Computed values

NbSi2 (space group P6222), Cr_Nb by DFT-r2SCAN (remark: not checked against measurements) -> Cr impurity formation energy, referenced to bulk Cr and bulk Nb 1.58 eV
Al2SiO5/GaN(0001) interface, Ga dangling bond (backed by three N) with Si in place of the Ga (charge +2; 1.4 Å into the GaN from the interface at the Ga face (0001) of GaN; nearest its centre are Si at 0.0 Å, N at 1.7 Å and N at 1.7 Å) in a stack by PBEsol on HSE06 geometries (remark: atoms' shifts narrowly missed their lab check; one small model of the interface) -> initial-state Ga 2p core-level shift (CLS) in binding energy due to the defect for a single atom at 2.9 Å from its centre (highest in value of 3 inequivalent sites there) 1.27 eV, defect-induced Ga 2p XPS binding energy shift in the initial-state approximation, averaged over 4 atoms located 3.2 Å from the center of the defect 0.97 eV, initial-state Ga 2p core-level shift (CLS) in binding energy due to the defect for a single atom at 3.3 Å from its centre (lower in value of 2 inequivalent sites there) 0.90 eV, initial-state ΔBE(Ga 2p) due to the defect (single atom, higher ΔBE of 2 site types 3.3 Å from defect center) 0.96 eV, defect-induced initial-state O 1s core-level shift for one atom 3.6 Å from the defect center 0.93 eV, defect-induced N 1s XPS binding energy shift in the initial-state approximation, averaged over 2 atoms located 3.7 Å from the center of the defect 0.74 eV